Calculated properties

KF (100) (Fm-3m)/Si (100) (Fd-3m) interface by r²SCAN+rVV10 → work of separation 0.520 J m⁻², closest atomic contact across the interface 2.11 angstrom, dipole-induced potential shift at the interface -4.28 eV
bilayer with GaTe on top of ZrNI by r²SCAN+rVV10 with HSE06 band edges → conduction band offset E_c(top layer) − E_c(bottom layer) 0.727 eV
Ni₂In₃ (10-10) (P-3m1) contact on BeSiN₂ (010) (Pna2₁) by r²SCAN+rVV10 with HSE06 band edges (remark: this method failed a lab check: a barrier's change between two metals on one substrate) → Φ_Bn 3.70 eV, Φ_Bp 2.80 eV
La₂O₃ (110) (Ia-3)/LaTaO₄ (100) (P2₁/c) heterojunction by r²SCAN+rVV10 with HSE06 band edges → valence band offset E_v(film) − E_v(substrate) 0.365 eV, conduction band offset E_c(film) − E_c(substrate) 0.276 eV
Im-3m Cr(100) on Fm-3m YSe(100) by r²SCAN+rVV10 → work of separation 1.43 J m⁻², closest atomic contact across the interface 2.95 angstrom, contact potential V_c 1.18 eV
MgS/Mg₀.₂₅Zn₀.₇₅Se, coherently strained to (001)-oriented GaAs by HSE06 with spin–orbit coupling → conduction band offset E_c(second layer) − E_c(first layer) -0.523 eV, valence band offset E_v(first layer) − E_v(second layer) -1.47 eV, computed E_g(first layer) 4.53 eV, computed E_g(second layer) 2.54 eV
Pt (111) coating on ThO₂ (110) (fluorite structure) by r²SCAN+rVV10 → separation between the metal and substrate slabs 2.30 angstrom
ZnAl₂S₄ (110) (Fd-3m)/BaTiO₃ (110) (P4mm) heterojunction by r²SCAN+rVV10 with HSE06 band edges → valence band offset E_v(film) − E_v(substrate) 0.716 eV, conduction band offset E_c(film) − E_c(substrate) 0.844 eV